[r²SCAN+rVV10] a single Pt adatom on Al(111): d_min(adatom–Al) at the lowest-energy adsorption site = 2.36 angstrom, adsorption height at the most stable site, measured from the clean surface's topmost atom = 1.62 angstrom, absolute Hirshfeld spin moment of the adatom at its most stable site = 0.00 μ_B, ΔE_hcp-fcc = 0.074 eV